{"compound": "P-3m1 Ta2C(01-11) on Pnma BiCuS2(001)", "method": "r²SCAN+rVV10", "d_min (film–substrate) [angstrom]": 1.95, "interfacial dipole [eV]": -0.56}
{"compound": "bct indium(101)/hexagonal silver cobalt oxide (0001)", "method": "r²SCAN+rVV10", "d_min (film–substrate) [angstrom]": 2.14, "interfacial dipole [eV]": 0.02}
{"compound": "Cmce Ga(100) on Pna21 BeSiN2(010)", "method": "r²SCAN+rVV10", "d_min (film–substrate) [angstrom]": 1.98, "interfacial dipole [eV]": 0.44}
{"compound": "monoclinic molybdenum ditelluride (001)/cubic aluminum phosphide (110)", "method": "r²SCAN+rVV10", "d_min (film–substrate) [angstrom]": 3.52, "interfacial dipole [eV]": -0.12}
{"compound": "P-31m Ta2N(10-10) on C2/c LuNbO4(010)", "method": "r²SCAN+rVV10", "d_min (film–substrate) [angstrom]": 1.98, "interfacial dipole [eV]": 0.14}
{"compound": "Fd-3m C(110) on I-42d AgAlTe2(110)", "method": "r²SCAN+rVV10", "d_min (film–substrate) [angstrom]": 2.02}
{"compound": "P6/mmm NbB2(10-11) on I-42d CuPN2(100)", "method": "r²SCAN+rVV10", "d_min (film–substrate) [angstrom]": 1.53, "interfacial dipole [eV]": -0.60}
{"compound": "rhombohedral bismuth(0001)/hexagonal beryllium oxide (10-10)", "method": "r²SCAN+rVV10", "d_min (film–substrate) [angstrom]": 3.15, "interfacial dipole [eV]": 0.19}
{"compound": "marcasite-type nickel diantimonide (101)/orthorhombic barium zinc oxysulfide (110)", "method": "r²SCAN+rVV10", "d_min (film–substrate) [angstrom]": 2.00, "interfacial dipole [eV]": 0.42}
{"compound": "Fm-3m TaC(100) on P63mc Al4SiC4(10-10)", "method": "r²SCAN+rVV10", "d_min (film–substrate) [angstrom]": 1.53, "interfacial dipole [eV]": -0.12}
{"compound": "orthorhombic vanadium monoboride (010)/bcc chromium(100)", "method": "r²SCAN+rVV10", "d_min (film–substrate) [angstrom]": 2.30}
{"compound": "hexagonal manganese antimonide (10-10)/cubic spinel zinc thioaluminate (110)", "method": "r²SCAN+rVV10", "d_min (film–substrate) [angstrom]": 2.34, "interfacial dipole [eV]": 0.24}